Computed values

RPBE gives N diffusion along the coincidence interface of Ru(0001) with Ti(0001) (16:13 surface unit cells, twist angle 13.9°, in-plane strain in Ti of 2.2% and 2.2%) (remark: the same calculation in r2SCAN missed its lab check; an idealized interface; the defect probably lies lower away from the interface) an E_m(N_i) along [2-1-10] of 0.42 eV and an E_m(N_i) along [01-10] of 0.42 eV.

PBEsol on HSE06 geometries predicts that the aluminum–tungsten complex (Al_Hf–W_Hf) in ordered Hf0.5Zr0.5O2 (Pc, #7) (polar orthorhombic phase, Hf and Zr in alternate (001) planes, charge -2, spin 3/2, about C1 symmetry, nucleus: Zr with 7 O at 2.05 to 2.29 Å, 3.42 Å from the atom with the most spin) has a Voronoi atomic spin population ρ of 0.024 electrons.

rev-vdW-DF2 predicts that the band of the bend of OH bonded to Hf and Si (mixed with the Si-O stretch of OH bonded to Si; bend of OH bonded to Si; the higher in wavenumber of 2 such; 2 modes per cell) at the reacting site before the step Hf-O-H* + SiH(NMe2)3 → Hf-O-SiH(NMe2)2* + HNMe2 (earlier: HfCl4 binds at O-H and loses Cl as HCl, then H2O replaces the grafted group's Cl with OH, releasing HCl (three times)) on Q³ α-cristobalite SiO2(101) surface (4.9 SiOH nm⁻²) (cell area 1.6 nm²) (remark: such values missed their lab check in r2SCAN+rVV10) has an intensity-weighted centroid of the harmonic frequencies of 980 cm-1.

r²SCAN gives a normal Si-Si bond in the near-interface region of SiO2 on (001)-oriented Si (model 3) (1.6 Å into the Si from interface 1, total charge 0, reaction: Si-Si + H2S → Si-SH + H-Si) (remark: one path at one site in one model; an end point may not be fully relaxed; more than one step, with one saddle converged; not checked against measurements) an E_TS − E(site⁰) − E(H2S, gas) of 2.80 eV.

r²SCAN gives Ru substituting for Ti at the coincidence interface of C54 TiSi2(001) with Ru(0001) (substituting on the most compressed Ti site, one solute atom per 0.79 nm², matched at 1:3 surface cells, rotated by 29.9°, Ru strained by 2% and 1.4%, with a the shortest axis and c the longest) (remark: not checked against measurements; an idealized interface, with no sites tried inside the Ru) a ΔE_seg from a substitutional site in bulk TiSi2 (negative = attractive) of -0.38 eV.

LAK on r2SCAN geometries gives an O atom (bonded to 2 In and 1 Ga; 2.81 Å from the defect) at an O vacancy holding two H (charge +2; as one H on metal and a hydroxyl; the missing O was bonded to 2 Ga and 1 Zn; nearest metals Ga at 1.8 Å, Zn at 1.9 Å, Ga at 2.8 Å, Ga at 3.2 Å and In at 3.5 Å) in amorphous In-Ga-Zn-O (In:Ga:Zn = 10:1:1) (remark: such values missed their lab check; a learned potential made the glass) a ¹⁷O quadrupolar coupling constant C_Q of 3.47 MHz.

DD-PBE0 on r2SCAN geometries gives an extra La atom in amorphous Y2O3 (Fermi level at mid-gap) (remark: not checked against measurements; a learned potential made the glass; this method may prefer other sites) a stable charge state q of 3 e.

RPBE on r2SCAN geometries gives a calcium interstitial (Ca_i) in tetragonal Ta4N5 (I4/m, #87) (remark: not checked against measurements) a heat of solution of Ca from bulk calcium of 0.73 eV.

rev-vdW-DF2 predicts that the band of the Ga-O stretch of OH bonded to Ga (one mode per cell) at the reacting site before the step O-SnMe3* + H2O → O-SnMe2(OH)* + CH4 (earlier: SnMe4 binds at O-H and loses Me as CH4) on amorphous InGaZnO4 with 6.9 OH/nm² (cell area 1.2 nm²) (remark: one small patch, and a learned potential made the glass) has a mean bond distance of the stretching bonds of 1.847 angstrom.

GGA-PBEsol gives Cl on S's site next to O on S's site in 2H-MoS2 (P63/mmc) (2H polytype, at the measured lattice, charge +1, C3v symmetry, local vibrational mode: the highest of 3) a harmonic wavenumber of 520 cm-1.

DD-PBE0 on HSE06 geometries gives the aluminum–boron complex (Al_Si–B_C) in 4H-silicon carbide (4H polytype, charge +1, spin 1/2, on the hexagonal site of Si and the quasi-cubic site of C, about Cs symmetry, nucleus: Al with 3 C at 1.93 Å and 1 B at 2.38 Å, part of the defect, 2.38 Å from the atom with the most spin) (remark: this charge is never the stable one; probably depends on the cell's size; the isotropic part lacks core polarization) a ²⁷Al isotropic hyperfine coupling constant of -9.09 MHz and a ²⁷Al dipolar hyperfine coupling b (A_∥ = a_iso + 2b) of 0.87 MHz.

r²SCAN predicts that the 10 non-hydroxyl O atoms (those within 4 Å of the defect) at interstitial H (charge -1; as a hydroxyl; nearest metals Zn at 2.2 Å, Zn at 2.4 Å, Zn at 2.4 Å, Zn at 2.4 Å and Zn at 2.8 Å) in a-Ga-Zn-O (cation ratio Ga:Zn = 1:5) (remark: not checked against measurements; a learned potential made the glass; it may ionize in a larger cell; metals trap two of the electrons, and in HSE06 such forms are almost never as stable as charge +1; includes a lasting rearrangement of the glass; without the cell's charged background, about 0.2 eV higher per unit of positive charge) has an initial-state contribution to the mean oxygen 1s binding-energy shift from the same atoms in the absence of the defect of -0.08 eV.